Computed values

Crystal; System; Functional; Bader atomic charge Q(Ru) of the reacting atom in the transition-state structure [e]; Bader atomic charge Q(C) of the reacting atom in the transition-state structure [e]; Bader atomic charge Q(H) of the reacting atom in the transition-state structure [e]
Ru(0001), with a quarter layer of O in hcp hollows (2×2); reaction Pt(MeCp)Me3 → C9H15Pt* + H* (dissociative adsorption), 1.01 nm² cell; r2SCAN+rVV10; 0.11; -0.16; -0.08